- amorphous InGaZnO₄ with 6.9 OH/nm², reaction O-H* + O-ZnEt* → (O)2Zn* + C2H6 (later ligand exchange; following O-H* + ZnEt2 → O-ZnEt* + C2H6; the grafted Zn is bonded to two O of the surface), periodic surface cell, 1.16 nm²: RPBE//r2SCAN+rVV10 (remark: not checked against measurements; may be largely strain; one patch of a glass that a learned potential made) reaction energy with products at infinite separation 0.76 eV, reaction energy to the adsorbed products, before desorption 0.80 eV, energy of desorption of the gaseous product -0.04 eV
- reaction HF* + O* → OH* + F* on Si-terminated tetragonal WSi₂(112): rev-vdW-DF2 (remark: not checked against measurements; the surface itself rearranges) reaction energy with each species adsorbed separately -1.95 eV
- O-terminated TiN(111) with 1 ML O on the sites of the next N layer and H on 1/3 of the O atoms, reaction O-H* + MoOF4 → O-MoOF3* + HF, simulation cell cross-section 0.93 nm²: rev-vdW-DF2//r2SCAN+rVV10 (remark: not checked against measurements) ΔE, separated reactants → adsorbed products -0.97 eV, overall energy change of reaction from isolated reactants to isolated products -0.47 eV, energy required to desorb the gaseous product 0.50 eV
- dissociation of adsorbed CH₃CO into adsorbed CH₃C and O on the Ni/Si-terminated NiSi(111) surface: optB88-vdW//rev-vdW-DF2 (remark: not checked against measurements) reaction energy with each species adsorbed separately -0.78 eV
- a-Si₃N₄ slab terminated by NH₂ (4.3 nm⁻²) and NH (4.3 nm⁻²), reaction N-H* + HfCl4 → N-HfCl3* + HCl at a full inhibitor layer of butyltrihydroxysilane (bound by Si(nBu)(OH)3 + NH2* → SiC4H11O3* + NH3; 3.4 per nm²), simulation cell cross-section 1.16 nm²: ωB97M-V//r2SCAN+rVV10 (remark: not checked against measurements; its edge-sharing tetrahedra may be unusually reactive; one patch of a glass that a learned potential made; the slab has a lower form) ΔE, separated reactants → adsorbed products 0.63 eV
- the reaction Zn(C2H5)* → Zn* + C2H5* on Ni(111): r2SCAN+rVV10//rev-vdW-DF2 (remark: this method puts whole depositions too far uphill) reaction energy with each species adsorbed separately 0.02 eV
- the reaction SiHCH3* → SiCH3* + H* on Si-terminated hexagonal MoSi2(10-11): RPBE//rev-vdW-DF2 (remark: not checked against measurements) reaction energy with each species adsorbed separately -0.51 eV
- the reaction SiCl* → Cl* + Si* on Si-terminated ZrSi2(021) (axes c < a < b): optB88-vdW//rev-vdW-DF2 (remark: not checked against measurements) reaction energy with each species adsorbed separately -0.43 eV
- the reaction Rh(cyclo[CCHCHCHCH])* → Rh* + cyclo[CCHCHCHCH]* on Rh(111): RPBE//rev-vdW-DF2 (remark: this method puts whole depositions too far uphill) reaction energy with each species adsorbed separately 0.78 eV
- bare Mo(110), reaction HfCl4 → HfCl3* + Cl* at a full inhibitor layer of butylphosphonic acid (bound by BuPO3H2 → PC4H10O3* + ½ H2; 5.9 per nm²), less one molecule per cell,, 1.54 nm² cell: optB88-vdW//r2SCAN+rVV10 (remark: not checked against measurements; the reference layer relaxed to a lower form) ΔE, separated reactants → adsorbed products 1.21 eV
- the reaction NO* → N* + O* on Co/Si-terminated CoSi2(110): optB88-vdW//rev-vdW-DF2 (remark: not checked against measurements) reaction energy with each species adsorbed separately -3.03 eV
- (CH₃)₃CNH₂* + O* -> CH₃C(CH₂)(CH₃)NH₂* + OH* on Ru (0001): rev-vdW-DF2 (remark: not checked against measurements) reaction energy with each species adsorbed separately 0.42 eV
- the reaction W(CH3)3* → W(CH3)2* + CH3* on W(110): optB88-vdW//rev-vdW-DF2 (remark: this method puts whole depositions too far uphill) reaction energy with each species adsorbed separately -0.83 eV
- hydrogen loss from adsorbed HCHO (HCHO* → HCO* + H*) on the Ir(111) slab carrying 1.9 preadsorbed C5H4Me groups per nm², cell cross-section 1.61 nm^2: RPBE//rev-vdW-DF2 (remark: not checked against measurements) reaction energy with each species adsorbed separately -0.57 eV
- Si(100) 2×1 with both atoms of every dimer bearing one F, etch step (*Ge)SiF3 + F(g) → *Ge• + SiF4(g) (F• breaking the last Si-Ge back bond, from the Si side; once the site has reacted with 2 F2; Ge in place of three of the site's Si neighbours), 1.18 nm^2 surface supercell: RPBE//r2SCAN+rVV10 (remark: not checked against measurements) ΔEr from isolated reactants to desorbed products -5.19 eV, reaction energy with products still adsorbed, relative to the separated reactants -4.91 eV, ΔE_des of the gaseous product -0.27 eV
- the reaction Ru(C6H6)(chd)* → Ru(C6H6)* + chd* on Ru/Si-terminated CsCl-type RuSi(110), chd: 1,3-cyclohexadiene: optB88-vdW//rev-vdW-DF2 (remark: this method puts whole depositions too far uphill) reaction energy with each species adsorbed separately -1.95 eV
- elementary step *SiCl + *H → *HCl + *Si on the Si-terminated (011) surface of IrSi (b < a < c setting): rev-vdW-DF2 (remark: not checked against measurements) reaction energy with each species adsorbed separately 1.18 eV
- amorphous SiO₂ with 4.1 OH/nm², reaction [C4H7O2]* + Mo(CO)6 → [C4H7O2]Mo(CO)5* + CO at a full inhibitor layer of butanoic acid (bound by nPrCOOH + OH* → C4H7O2* + H2O; 3.4 per nm²), simulation cell cross-section 1.45 nm²: HSE06-D3(BJ)//r2SCAN+rVV10 (remark: not checked against measurements; one patch of a glass that a learned potential made; the slab has a lower form) ΔE, separated reactants → adsorbed products 0.27 eV
- the reaction Hf(NH2)Cl4* → Hf(NH2)Cl3* + Cl* on Hf/N-terminated HfN(100): optB88-vdW//rev-vdW-DF2 (remark: this method puts whole depositions too far uphill; the program warned about an electronic state) reaction energy with each species adsorbed separately -0.42 eV
- the reaction SiHF2* → SiF2* + H* on Si-terminated Mo3Si(110): rev-vdW-DF2 (remark: not checked against measurements) reaction energy with each species adsorbed separately 0.34 eV
- hydroxylated monoclinic ZrO2(-111), with 4.5 bridging OH per nm², reaction [C5H7O2]* + MoO2Cl2 → Cl* + [C5H7O2]MoO2Cl* at a full inhibitor layer of acetylacetone (enol) (bound by Hacac + OH* → C5H7O2* + H2O; 3.0 per nm²), 1.33 nm² cell: ωB97M-V//r2SCAN+rVV10 (remark: not checked against measurements) ΔE, separated reactants → adsorbed products -0.60 eV
- pristine Cu(111) surface, etch step CCl4(g) → CCl3 (on 3 Cu) + Cl (on 3 Cu), where the CCl3 is held only through its Cl, with no bond from its C to the surface (CCl4 breaking its C-Cl bond), 0.88 nm^2 surface supercell: r2SCAN+rVV10 (remark: not checked against measurements; a far lower form of the product probably exists) energy of the product relative to the separated reactants -1.88 eV
- TaCl₃* → TaCl₂* + Cl* on the N-terminated ε-TaN(101̄1) surface: rev-vdW-DF2 (remark: this method puts whole depositions too far uphill) reaction energy with each species adsorbed separately -0.51 eV
- BN* dissociation to B* and N* on the Al/Co-terminated CoAl(110) surface: optB88-vdW//rev-vdW-DF2 (remark: not checked against measurements) reaction energy with each species adsorbed separately 0.22 eV